Calculated properties

| compound | symmetry | method | harmonic mean of the directional hole effective masses [mₑ] |
|---|---|---|---|
| lead zirconium hafnium oxide Pb<sub>3</sub>ZrHf<sub>2</sub>O<sub>9</sub> | Amm2 | GGA-PBE | 0.560 |